First-principles data

Crystal	Space group	Case	Functional	Result
CrMnSe$_{2}$	C2/m, #12	-	r2SCAN, Reuss's bound at 300 K	bulk modulus (Reuss bound) at 300 K calculated with r²SCAN 52.2 GPa
C$_{4}$K$_{3}$S	P-3m1, #164	(0001) face	r2SCAN+rVV10	electron work function 2.72 eV